Calculated properties

When Cu on Ni's site in amorphous Zr61Ni39 (mean over sites) is calculated with PBEsol on r2SCAN geometries (remark: the same calculation in r2SCAN missed its lab check; a learned potential made the glass; only 2 sites gave a value; sites were chosen for an easy hop of the host's atom), the activation energy of the vacancy hop relative to Ni's own (barrier difference less binding) is -0.01 eV.